Computed values

crystal; space group; system; functional; atomic volume [Å³ per atom]
BaHfN2; #160; +2.4% biaxial strain in the (0001) plane; PET-MAD-S 1.6+D3(BJ) (machine-learned potential); 20.1